crystal	space group	method	result
ordered RbBr0.5I0.5	P4/mmm, #123	PBE	calculated smallest direct gap 3.916 eV
ordered Ga0.75Al0.25P0.25As0.75	Cm, #8	WC	volume 22.6 Å³ per atom